* Ag2Co3CuIr6 in Pm: r2SCAN (remark: doubtful: it includes the strain energy of another functional's geometry) energy of mixing from Co9Ag2Cu and Ir9Ag2Cu in the Pm structure -1.315 meV/atom